Simulation summary

Within r2SCAN+rVV10, zinc blende AlN doped with 25% Cr on the cation sites (zero stress, one Al36Cr12N48 special quasirandom structure (SQS)) (remark: an electronic state is unsure) is found to have an average QTAIM atomic charge of Al of 2.49 e, an average QTAIM atomic charge of Cr of 1.53 e and an average QTAIM atomic charge of N of -2.25 e.

Within r2SCAN+rVV10, AlN in the NaCl (B1) structure containing 8.33% zinc and 8.33% titanium on the metal sites (zero stress, one Al40Zn4Ti4N48 special quasirandom structure (SQS)) is found to have an average QTAIM atomic charge of Al of 2.54 e, an average QTAIM atomic charge of Ti of 2.11 e, an average QTAIM atomic charge of Zn of 1.21 e and an average QTAIM atomic charge of N of -2.39 e.

Al0.75Sc0.25N with 16.7% cation-site Y doping in the layered-hexagonal (h-BN-type) phase, layers held planar (wz (0001) in-plane lattice, ε_∥ = +1%, 1 SQS, Al28Sc12Y8N48) was studied in r2SCAN+rVV10, where its average QTAIM atomic charge of Al equals 2.50 e, its average QTAIM atomic charge of Y equals 1.94 e, its average QTAIM atomic charge of Sc equals 1.86 e and its average QTAIM atomic charge of N equals -2.25 e.

Within r2SCAN+rVV10, AlN with 25% cation-site Sc doping in the layered-hexagonal (h-BN-type) phase, layers held planar (wz (0001) in-plane lattice, ε_∥ = -3%, 1 SQS, Al36Sc12N48) is found to have an average QTAIM atomic charge of Al of 2.52 e, an average QTAIM atomic charge of Sc of 1.84 e and an average QTAIM atomic charge of N of -2.35 e.

Within r2SCAN+rVV10, (Ca, Hf) co-doped layered hexagonal AlN with 25% Ca and 25% Hf on the cation sites, layers held flat (zero stress, one Al24Ca12Hf12N48 special quasirandom structure (SQS)) is found to have an average QTAIM atomic charge of Al of 2.49 e, an average QTAIM atomic charge of Ca of 1.41 e, an average QTAIM atomic charge of Hf of 2.33 e and an average QTAIM atomic charge of N of -2.18 e.

layered hexagonal (held flat) AlN with B on 16.7% of the cation sites, with the dopants confined to every second basal plane (stress-free, Al40B8N48 cell) was studied in r2SCAN+rVV10, where its average QTAIM atomic charge of Al equals 2.52 e, its average QTAIM atomic charge of B equals 2.24 e and its average QTAIM atomic charge of N equals -2.47 e.

zinc blende Al0.67Sc0.33N doped with 2.08% B on the cation sites (zero stress, one Al31Sc16BN48 special quasirandom structure (SQS)) was studied in r2SCAN+rVV10, where its average QTAIM atomic charge of Al equals 2.48 e, its average QTAIM atomic charge of Sc equals 1.86 e, its average QTAIM atomic charge of B equals 2.15 e and its average QTAIM atomic charge of N equals -2.27 e.

In-doped rocksalt Al0.83Sc0.17N with 12.5% of the cation sites substituted (zero stress, one Al34Sc8In6N48 special quasirandom structure (SQS)) was studied in r2SCAN+rVV10, where its average QTAIM atomic charge of Al equals 2.52 e, its average QTAIM atomic charge of Sc equals 1.90 e, its average QTAIM atomic charge of In equals 1.70 e and its average QTAIM atomic charge of N equals -2.32 e.

Within DFT (r2SCAN), a random wurtzite Al0.833In0.167N alloy is found to have a mean q_Bader(Al) of 2.50 e, a mean q_Bader(In) of 1.56 e and a mean q_Bader(N) of -2.34 e.

Within r2SCAN+rVV10, cubic rocksalt (B1) Al0.75Sc0.25N doped with silicon on 6.25% of the cation sites, charge-balanced by vacancies on 2.08% of the cation sites (zero stress, one Al32Sc12Si3N48 special quasirandom structure (SQS)) is found to have an average QTAIM atomic charge of Al of 2.53 e, an average QTAIM atomic charge of Sc of 1.89 e, an average QTAIM atomic charge of Si of 3.09 e and an average QTAIM atomic charge of N of -2.35 e.

Within r2SCAN+rVV10, AlN in the NaCl (B1) structure containing 25% magnesium and 8.33% molybdenum on the metal sites (zero stress, one Al32Mg12Mo4N48 special quasirandom structure (SQS)) is found to have an average QTAIM atomic charge of Al of 2.53 e, an average QTAIM atomic charge of Mg of 1.71 e, an average QTAIM atomic charge of Mo of 2.36 e and an average QTAIM atomic charge of N of -2.31 e.

(Ca, O)-codoped AlN in the layered hexagonal structure (buckling fixed at zero, 4.17% cation and 4.17% anion substitution, respectively) (zero stress, one Al46Ca2N46O2 special quasirandom structure (SQS)) was studied in r2SCAN+rVV10, where its average QTAIM atomic charge of Al equals 2.52 e, its average QTAIM atomic charge of Ca equals 1.40 e, its average QTAIM atomic charge of N equals -2.51 e and its average QTAIM atomic charge of O equals -1.74 e.

Mg-Si co-doped wurtzite AlN with 8.33% Mg and 8.33% Si on the cation sites ((0001) epitaxial film, +3% biaxial strain, alloy modeled by one Al40Mg4Si4N48 SQS) was studied in r2SCAN+rVV10, where its average QTAIM atomic charge of Al equals 2.50 e, its average QTAIM atomic charge of Mg equals 1.70 e, its average QTAIM atomic charge of Si equals 3.12 e and its average QTAIM atomic charge of N equals -2.48 e.

monoclinic (P21/c) ZrO2 with Al on 3.12% of the cation sites and Ta on 3.12% of the cation sites (stress-free, one quasi-random Zr30AlTaO64 cell) was studied in r2SCAN+rVV10, where its average QTAIM atomic charge of Al equals 2.60 e, its average QTAIM atomic charge of Zr equals 2.68 e, its average QTAIM atomic charge of Ta equals 3.03 e and its average QTAIM atomic charge of O equals -1.35 e.

Within r2SCAN+rVV10, monoclinic P21/c HfO2 with 12.5% cation-site Al doping and 3.12% of O sites vacant for charge compensation (epitaxially strained to the (111) plane of the polar phase at +2% biaxial strain, in its own lowest-energy orientation, single Hf28Al4O62 SQS) (remark: the monoclinic phase is strongly distorted) is found to have an average QTAIM atomic charge of Al of 2.58 e, an average QTAIM atomic charge of Hf of 2.73 e and an average QTAIM atomic charge of O of -1.40 e.

Within r2SCAN+rVV10, La-doped rocksalt Al0.67Sc0.33N with 16.7% of the cation sites substituted (zero stress, one Al24Sc16La8N48 special quasirandom structure (SQS)) is found to have an average QTAIM atomic charge of Al of 2.48 e, an average QTAIM atomic charge of Sc of 1.89 e, an average QTAIM atomic charge of La of 1.79 e and an average QTAIM atomic charge of N of -2.17 e.